{"formula": "ordered HfS1.5Se0.5", "sg": "P-3m1", "case": "ultrathin sheet, 2 ML", "xc": "HSE06+D3", "mean nearest-neighbour distance [Å]": 2.555, "thickness d from the bottommost to the topmost atom [Å]": 9.427, "average interlayer spacing [Å]": 6.187}
{"formula": "Rh3Cu", "sg": "I4/mmm", "case": "(100) surface, 9.3 Å film", "xc": "DFT-r2SCAN", "mean nearest-neighbour distance [Å]": 2.612, "film thickness measured between the outermost atomic centers [Å]": 7.449, "min. internuclear distance [Å]": 2.592}
{"formula": "Ni6AuZn5", "sg": "P2/m", "case": "(001) surface, 12.5 Å film", "xc": "DFT-r2SCAN", "remark": "doubtful: the cells may differ in a second way, such as a distortion that only some of them made, so their differences needn't come from the stated change", "mean nearest-neighbour distance [Å]": 2.469, "film thickness measured between the outermost atomic centers [Å]": 11.07, "min. internuclear distance [Å]": 2.441}
{"formula": "Sc4Ge2O (100)", "sg": "I4/mmm", "case": "film thickness 4.1 Å", "xc": "DFT-r2SCAN", "mean nearest-neighbour distance [Å]": 2.410, "film thickness measured between the outermost atomic centers [Å]": 2.377, "min. internuclear distance [Å]": 2.075}
{"formula": "Ca-Au-Ga compound Ca2AuGa", "sg": "Amm2", "case": "(010) surface plane, film thickness 4.1 Å", "xc": "DFT-r2SCAN", "mean nearest-neighbour distance [Å]": 2.754, "film thickness measured between the outermost atomic centers [Å]": 3.083, "min. internuclear distance [Å]": 2.541}
{"formula": "Bi2Sb2S3Se3", "sg": "Pmc21", "case": "ultrathin sheet, 1-layer", "xc": "r2SCAN+D3(BJ)", "mean nearest-neighbour distance [Å]": 2.665, "thickness d from the bottommost to the topmost atom [Å]": 5.899, "lattice parameter a [Å]": 3.976, "lattice constant b [Å]": 10.08}
{"formula": "Sc2Ni2Zn", "case": "(010) film, about 8 Å thick (on the ordered crystal's own axes), with Co for the outermost Ni", "xc": "DFT-PBEsol", "mean nearest-neighbour distance [Å]": 2.407, "thickness d from the bottommost to the topmost atom [Å]": 6.912, "dNN between a substituted site and the rest of the film [Å]": 2.146}
{"formula": "Ta-Nb-Al compound Ta2NbAl2", "case": "(100) thin film, thickness t ≈ 14 Å (ordered-cell indices), Zn substitution at the outermost Al sites", "xc": "DFT-PBEsol", "mean nearest-neighbour distance [Å]": 2.585, "thickness d from the bottommost to the topmost atom [Å]": 12.49, "dNN between a substituted site and the rest of the film [Å]": 2.480}
{"formula": "Zr2SSe2Te", "sg": "Cm", "case": "ultrathin sheet, 2 ML", "xc": "r2SCAN+D3(BJ)", "mean nearest-neighbour distance [Å]": 2.658, "thickness d from the bottommost to the topmost atom [Å]": 9.862, "average interlayer spacing [Å]": 6.407}
{"formula": "Ta-Cr compound Ta7Cr6", "sg": "R-3m", "case": "(10-11) surface plane, film thickness 12.6 Å", "xc": "DFT-r2SCAN", "mean nearest-neighbour distance [Å]": 2.520, "film thickness measured between the outermost atomic centers [Å]": 11.73, "min. internuclear distance [Å]": 1.907}
{"formula": "titanium palladium silicide Ti2PdSi2", "sg": "P4/mbm", "case": "(100) surface plane, film thickness 12.4 Å", "xc": "DFT-r2SCAN", "mean nearest-neighbour distance [Å]": 2.453, "film thickness measured between the outermost atomic centers [Å]": 11.25, "min. internuclear distance [Å]": 2.315}
{"formula": "ScTi2N3", "sg": "Immm", "case": "(010) surface, 4.3 Å film", "xc": "DFT-r2SCAN", "mean nearest-neighbour distance [Å]": 2.077, "film thickness measured between the outermost atomic centers [Å]": 2.332, "min. internuclear distance [Å]": 2.036}
{"formula": "Ga4N3P", "case": "(11-20) thin film, thickness t ≈ 8 Å (ordered-cell indices), Sb substitution at the outermost P sites", "xc": "DFT-PBEsol", "mean nearest-neighbour distance [Å]": 1.973, "thickness d from the bottommost to the topmost atom [Å]": 8.927, "dNN between a substituted site and the rest of the film [Å]": 2.528}
{"formula": "Co-Pt-Zn compound CoPt4Zn", "sg": "P4/mmm", "case": "(110) surface plane, film thickness 5.8 Å", "xc": "DFT-PBEsol", "mean nearest-neighbour distance [Å]": 2.588, "film thickness measured between the outermost atomic centers [Å]": 4.194, "min. internuclear distance [Å]": 2.524}
{"formula": "Mg-Ga compound MgGa", "sg": "Cmcm", "case": "(001) surface plane, film thickness 10.3 Å", "xc": "DFT-r2SCAN", "mean nearest-neighbour distance [Å]": 2.640, "film thickness measured between the outermost atomic centers [Å]": 8.247, "min. internuclear distance [Å]": 2.541}
{"formula": "Heusler TiCo2Al (110)", "sg": "Fm-3m", "case": "film thickness 6.1 Å", "xc": "DFT-r2SCAN", "mean nearest-neighbour distance [Å]": 2.455, "film thickness measured between the outermost atomic centers [Å]": 4.135, "min. internuclear distance [Å]": 2.430}